A neutral N interstitial in ScGe3 (space group Cmcm) (32-atom cell, Sc-rich) was studied in r2SCAN meta-GGA, where its formation energy equals 0.60 eV.
Within r2SCAN meta-GGA, a neutral nickel-site vacancy in CaMgNiGe2 (space group I-4m2) (25-atom supercell, elemental reference states) is found to have a formation energy of 0.80 eV.
Within DFT-LDA, a neutral silver antisite on the magnesium site in Ca4MgAg3 (space group P4/mmm) (32-atom supercell, elemental reference states) (remark: doubtful: it includes the strain energy of another functional's geometry) is found to have a formation energy of -0.38 eV.
Within r2SCAN meta-GGA, a neutral hydrogen-site vacancy in LiAcSbH (space group P3m1) (32-atom supercell, elemental reference states) is found to have a formation energy of 1.01 eV.
Within DFT (PBEsol), a neutral tungsten antisite on the molybdenum site in NbWMo2Si8 (space group I4/mmm) (24-atom supercell, elemental reference states) is found to have a formation energy of 0.43 eV.
A neutral hydrogen interstitial in W3MoS3Te5 (space group P1) (24-atom supercell, elemental reference states) was studied in LAK (remark: doubtful: it includes the strain energy of another functional's geometry), where its formation energy equals 0.99 eV.
A neutral Li vacancy (site 3 of 3) in Li3LaAt6 (space group C2) (30-atom cell, from the pure elements) was studied in r2SCAN+D4 (remark: doubtful: it includes the strain energy of another functional's geometry), where its formation energy equals 3.10 eV.
A neutral aluminum-site vacancy (site 3 of 3) in WAl3 (space group Pmm2) (supercell of 32 atoms, under aluminum-rich conditions) was studied in HSE06 hybrid DFT (remark: doubtful: it includes the strain energy of another functional's geometry), where its formation energy equals 2.15 eV.
Within r2SCAN meta-GGA, a neutral chromium-site vacancy in Cr2TiO4 (space group Fddd) (28-atom supercell, elemental reference states) is found to have a formation energy of 2.38 eV.
Within N12, a neutral nitrogen-site vacancy (site 3 of 5) in InAl5N5P (space group Cm) (36-atom supercell, elemental reference states) (remark: doubtful: it includes the strain energy of another functional's geometry) is found to have a formation energy of 3.91 eV.
A neutral gallium antisite on the rhodium site in VRh2Ga (space group P4/mmm) (32-atom supercell, elemental reference states) was studied in HSE06 hybrid DFT (remark: doubtful: it includes the strain energy of another functional's geometry), where its formation energy equals 0.87 eV.
Within DFT (PBEsol), a neutral sulfur-site vacancy (next to 2 Re) in Re3SnS4Te4 (space group R3m) (24-atom supercell, elemental reference states) is found to have a formation energy of 2.57 eV.
A neutral zirconium-site vacancy (5-fold site) in Zr2N2O (space group C2/m) (30-atom supercell, elemental reference states) was studied in HSE06 hybrid DFT (remark: doubtful: it includes the strain energy of another functional's geometry), where its formation energy equals 11.12 eV.
A neutral Bi-on-Cu antisite in AgCuBiO4 (space group Imma) (28-atom cell, from the pure elements) was studied in MACE-MPA-0 (machine-learned potential), where its formation energy equals -1.14 eV.
A neutral sulfur-site vacancy in Cs2Al2P2S (space group C2/m) (35-atom supercell, elemental reference states) was studied in DFT-LDA (remark: doubtful: it includes the strain energy of another functional's geometry), where its formation energy equals 3.65 eV.
Within AM05, a neutral Ar interstitial in AgTlSnF6 (space group P312) (27-atom cell, from the pure elements) (remark: doubtful: it includes the strain energy of another functional's geometry) is found to have a formation energy of 0.67 eV.
A neutral silver-site vacancy in Sc4AgCu2Zn (space group R-3m) (32-atom supercell, elemental reference states) was studied in MACE-MPA-0 (machine-learned potential), where its formation energy equals 1.20 eV.
Within HSE06 hybrid DFT, a neutral tantalum antisite on the germanium site (site 1 of 2) in YGe2TaO8 (space group I-4) (24-atom supercell, elemental reference states) (remark: doubtful: it includes the strain energy of another functional's geometry) is found to have a formation energy of -2.18 eV.
Within BEEF-vdW, a neutral iridium antisite on the plutonium site in PuIr2 (space group Fd-3m) (supercell of 24 atoms, under plutonium-rich conditions) (remark: doubtful: it includes the strain energy of another functional's geometry) is found to have a formation energy of 4.18 eV.
A neutral niobium antisite on the titanium site in TiNbAu (space group P4/nmm) (24-atom supercell, elemental reference states) was studied in PET-OMat-S (machine-learned potential), where its formation energy equals 0.49 eV.
A neutral titanium-site vacancy in TiCrAl6 (space group P4/mmm) (32-atom supercell, elemental reference states) was studied in r2SCAN meta-GGA, where its formation energy equals 2.71 eV.
A neutral aluminum-site vacancy (site 1 of 4) in In3GaAl4As8 (space group Pm) (32-atom supercell, elemental reference states) was studied in HSE06 hybrid DFT (remark: doubtful: it includes the strain energy of another functional's geometry), where its formation energy equals 4.70 eV.
Within DFT (PBEsol), a neutral nitrogen self-interstitial in rock-salt scandium nitride (space group Fm-3m) (supercell of 32 atoms, under scandium-rich conditions) (remark: doubtful: a missing or small moment may come from starting with too little spin, or none) is found to have a formation energy of 8.08 eV.
Within DFT (PBEsol), a neutral vanadium antisite on the molybdenum site (site 1 of 2) in VMo2CrN4 (space group P3m1) (32-atom supercell, elemental reference states) (remark: doubtful: the cells may differ in a second way, such as a distortion that only some of them made, so their differences needn't come from the stated change) is found to have a formation energy of -1.84 eV.
A neutral carbon interstitial in Fe3Co2Ni7 (space group Amm2) (24-atom supercell, elemental reference states) was studied in r2SCAN meta-GGA, where its formation energy equals 1.01 eV.
A neutral Ti vacancy (site 4 of 4) in Ti3Ru2 (space group P4/mmm) (40-atom cell, Ru-rich) was studied in DFT (PBEsol), where its formation energy equals 2.19 eV.
Within DFT-LDA, a neutral gallium-site vacancy (site 4 of 6) in Ga6N3P2As (space group Pm) (24-atom supercell, elemental reference states) (remark: doubtful: it includes the strain energy of another functional's geometry) is found to have a formation energy of 3.17 eV.
A neutral lithium self-interstitial in Li2VF6 (space group P42/mnm) (36-atom supercell, elemental reference states) was studied in DFT (PBEsol), where its formation energy equals -2.74 eV.
A neutral Zn vacancy (site 6 of 7) in CaPdZn11 (space group P-1) (26-atom cell, from the pure elements) was studied in PET-OMAD-S (machine-learned potential), where its formation energy equals 0.95 eV.
A neutral In interstitial in NaScIn2Cl6 (space group R3) (30-atom cell, from the pure elements) was studied in HSE06 hybrid DFT (remark: doubtful: it includes the strain energy of another functional's geometry), where its formation energy equals 1.97 eV.
A neutral S vacancy (site 4 of 5) in a sheet of W3Mo2S10 (30-atom cell, from the pure elements) was studied in HSE06 hybrid DFT, where its formation energy equals 3.13 eV.
Within WC, a neutral aluminum-site vacancy in In3AlN4 (space group Pmm2) (32-atom supercell, elemental reference states) (remark: doubtful: it includes the strain energy of another functional's geometry) is found to have a formation energy of 9.13 eV.